{"formula": "bare TiN(100) surface versus an amorphous SiO2 surface with 4.1 OH per nm²", "case": "initial uptake of MoOF4 after the inhibitor butanethiol (100 Pa; a full layer wherever it stays), under 10 Pa of precursor", "xc": "transition-state theory on rev-vdW-DF2//r²SCAN+rVV10 (no better than guessing on published processes)", "remark": "this method missed its lab check on sticking probabilities; first steps on ideal surfaces, not a film's selectivity; one patch of a glass that a learned potential made; the limits are for a further step that takes 1 s or no time; the slab has a lower form; this approach missed its lab check on selectivity; uptake on TiN(100) is rough", "lower limit of log10 of the uptake rate on TiN(100) over that on SiO2 (550 °C)": -10.8, "upper limit of log10 of the uptake rate on TiN(100) over that on SiO2 (550 °C)": -8.4}